Calculated properties

| compound | case | method | remark | QCC C_Q for In-115 [MHz] | EFG asymmetry parameter η |
|---|---|---|---|---|---|
| InGaZnO$_4$ (amorphous, low density, 4.75 g/cm³) | In atom (with a share of the trapped electrons; neighbours O at 2.15, 2.27 and 2.28 Å; nearest metal In at 3.06 Å; 2.64 Å from the defect) at interstitial H (charge -1; as a hydroxyl; nearest metals Ga at 2.3 Å, Zn at 2.4 Å, In at 2.6 Å, Zn at 2.9 Å and In at 3.0 Å) | HSE06 on r2SCAN geometries | such values missed their lab check, which had only other elements; a learned potential made the glass; metals trap two of the electrons, and in HSE06 such forms are almost never as stable as charge +1 | -308 | 0.35 |